{"compound": "(110) CaC2-type lanthanum carbide surface", "system": "d_slab = 11.2 Å", "method": "LDA", "mean density of states in a window of roughly ±0.2 eV centred on EF [states/eV per atom]": 0.369}
{"compound": "(110) B2 TiCo surface", "space_group": "Pm-3m", "system": "d_slab = 6.3 Å", "method": "PBE", "mean density of states in a window of roughly ±0.2 eV centred on EF [states/eV per atom]": 0.747, "spin polarisation near the Fermi level [%]": 3.20, "max. atomic spin moment ms [Bohr magnetons]": 0.435}
{"compound": "(100) monoclinic ordered W0.5Mo0.5InAs surface", "space_group": "C2/m", "system": "d_slab = 4.7 Å", "method": "PBE", "mean density of states in a window of roughly ±0.2 eV centred on EF [states/eV per atom]": 1.083}
{"compound": "(100) orthorhombic NbMoPd2Si2 surface", "space_group": "Pmn21", "system": "d_slab = 3.7 Å", "method": "PBE", "mean density of states in a window of roughly ±0.2 eV centred on EF [states/eV per atom]": 0.711}
{"compound": "gamma titanium monoaluminide", "method": "r²SCAN", "mean density of states in a window of roughly ±0.2 eV centred on EF [states/eV per atom]": 0.785, "avg. Fermi velocity vF [10⁵ m/s]": 4.134}
{"compound": "(100) tetragonal LiMnAs surface", "space_group": "P4/nmm", "system": "d_slab = 3.8 Å", "method": "LDA", "remark": "not the ground state", "mean density of states in a window of roughly ±0.2 eV centred on EF [states/eV per atom]": 0.819, "spin polarisation near the Fermi level [%]": -39.81, "max. atomic spin moment ms [Bohr magnetons]": 2.771}
{"compound": "(11-20) WC-type niobium mononitride surface", "system": "d_slab = 4.4 Å", "method": "r²SCAN", "mean density of states in a window of roughly ±0.2 eV centred on EF [states/eV per atom]": 0.798}
{"compound": "ScVB2", "space_group": "P21/m", "system": "(010) surface, 7.6 Å film", "method": "PBEsol", "mean density of states in a window of roughly ±0.2 eV centred on EF [states/eV per atom]": 0.736}
{"compound": "Ta3CN2", "space_group": "Amm2", "system": "(010) surface, 18.5 Å film", "method": "PBE", "mean density of states in a window of roughly ±0.2 eV centred on EF [states/eV per atom]": 0.348}
{"compound": "(11-20) rhombohedral Sn2PbSi surface", "space_group": "R3m", "system": "d_slab = 4.5 Å", "method": "PBEsol", "remark": "doubtful", "mean density of states in a window of roughly ±0.2 eV centred on EF [states/eV per atom]": 0.558}
{"compound": "TiNbO4", "system": "(100) film, about 10 Å thick ({110} on the underlying tetragonal axes), with S for the outermost O", "method": "PBEsol", "mean density of states in a window of roughly ±0.2 eV centred on EF [states/eV per atom]": 0.513, "spin polarisation near the Fermi level [%]": 18.38, "max. atomic spin moment ms [Bohr magnetons]": 0.567}
{"compound": "CdCrTe2", "space_group": "R3m", "system": "(010) surface, 6.7 Å film", "method": "PBEsol", "mean density of states in a window of roughly ±0.2 eV centred on EF [states/eV per atom]": 0.386, "spin polarisation near the Fermi level [%]": 100, "max. atomic spin moment ms [Bohr magnetons]": 3.476}
{"compound": "NiAg3", "system": "slab cut parallel to the (111) plane, with a thickness of about 9 Å", "method": "LDA", "remark": "doubtful", "mean density of states in a window of roughly ±0.2 eV centred on EF [states/eV per atom]": 0.530}
{"compound": "(110) zinc-blende indium monobismuthide surface", "system": "d_slab = 14.5 Å", "method": "RPBE", "remark": "doubtful", "mean density of states in a window of roughly ±0.2 eV centred on EF [states/eV per atom]": 0.046}
{"compound": "orthorhombic MoMn", "space_group": "Cmmm", "method": "WC", "mean density of states in a window of roughly ±0.2 eV centred on EF [states/eV per atom]": 0.965, "avg. Fermi velocity vF [10⁵ m/s]": 4.323, "spin polarisation near the Fermi level [%]": 39.70, "max. atomic spin moment ms [Bohr magnetons]": 1.632}
{"compound": "Y2In", "space_group": "P63/mmc", "system": "(10-10) surface, 18.5 Å film", "method": "PBE", "mean density of states in a window of roughly ±0.2 eV centred on EF [states/eV per atom]": 1.117}
{"compound": "trigonal HfSeTe", "space_group": "P3m1", "system": "two-dimensional structure, 1L", "method": "rev-vdW-DF2", "mean density of states in a window of roughly ±0.2 eV centred on EF [states/eV per atom]": 0.151}
{"compound": "cubic YP (yttrium monophosphide)", "space_group": "Fm-3m", "system": "(001)-oriented surface, d_slab = 14.0 Å", "method": "LDA", "mean density of states in a window of roughly ±0.2 eV centred on EF [states/eV per atom]": 0.112}
{"compound": "VTaC2", "system": "slab cut parallel to the (11-20) plane, ~9 Å thick ({110} of the parent cubic lattice)", "method": "PBEsol", "mean density of states in a window of roughly ±0.2 eV centred on EF [states/eV per atom]": 0.476}
{"compound": "(100) D022 titanium trialuminide surface", "system": "d_slab = 3.8 Å", "method": "RPBE", "mean density of states in a window of roughly ±0.2 eV centred on EF [states/eV per atom]": 1.076}
{"compound": "ordered W0.5Mo0.5Si2", "system": "slab cut parallel to the (010) plane, film thickness ca. 8 Å, Miller indices {001} in the underlying tetragonal lattice, Al substitution at the outermost Si positions", "method": "PBE", "remark": "doubtful", "mean density of states in a window of roughly ±0.2 eV centred on EF [states/eV per atom]": 0.781}
{"compound": "monoclinic ordered Hf0.5Zr0.5Au2", "space_group": "C2/m", "method": "PBE", "mean density of states in a window of roughly ±0.2 eV centred on EF [states/eV per atom]": 0.504}
{"compound": "Cu (copper)", "method": "PBE", "mean density of states in a window of roughly ±0.2 eV centred on EF [states/eV per atom]": 0.294, "avg. Fermi velocity vF [10⁵ m/s]": 11.04}
{"compound": "(110) tetragonal ordered Hf0.5Ti0.5N surface", "space_group": "P4/mmm", "system": "d_slab = 10.9 Å", "method": "PBEsol", "mean density of states in a window of roughly ±0.2 eV centred on EF [states/eV per atom]": 0.389}
{"compound": "W (wolfram)", "method": "PBE", "mean density of states in a window of roughly ±0.2 eV centred on EF [states/eV per atom]": 0.445, "avg. Fermi velocity vF [10⁵ m/s]": 8.206}
{"compound": "monoclinic HfNbS4", "space_group": "P2/m", "system": "two-dimensional structure, layer count 2", "method": "PBE+D3(BJ)", "remark": "doubtful", "mean density of states in a window of roughly ±0.2 eV centred on EF [states/eV per atom]": 0.407}
{"compound": "Cu3Sn", "space_group": "P63/mmc", "system": "(0001) surface, 6.3 Å film", "method": "r²SCAN", "remark": "doubtful: the k-mesh, or the interpolation on it, may be too coarse", "mean density of states in a window of roughly ±0.2 eV centred on EF [states/eV per atom]": 0.396}
{"compound": "(010) monoclinic PtPdSi2 surface", "space_group": "P21/m", "system": "d_slab = 3.6 Å", "method": "PBE", "mean density of states in a window of roughly ±0.2 eV centred on EF [states/eV per atom]": 0.624}
{"compound": "Pd (palladium)", "system": "(001)-oriented surface, d_slab = 11.6 Å", "method": "PBEsol", "mean density of states in a window of roughly ±0.2 eV centred on EF [states/eV per atom]": 2.099}
{"compound": "orthorhombic InSb (indium(III) antimonide)", "space_group": "Pmmn", "method": "WC", "mean density of states in a window of roughly ±0.2 eV centred on EF [states/eV per atom]": 0.616, "avg. Fermi velocity vF [10⁵ m/s]": 8.125}
{"compound": "(110) Heusler Co2FeSi surface", "system": "d_slab = 5.9 Å", "method": "r²SCAN", "mean density of states in a window of roughly ±0.2 eV centred on EF [states/eV per atom]": 0.526, "spin polarisation near the Fermi level [%]": -37.35, "max. atomic spin moment ms [Bohr magnetons]": 3.128}
{"compound": "monoclinic Cu3Al", "space_group": "P21/m", "method": "PBEsol", "mean density of states in a window of roughly ±0.2 eV centred on EF [states/eV per atom]": 0.274}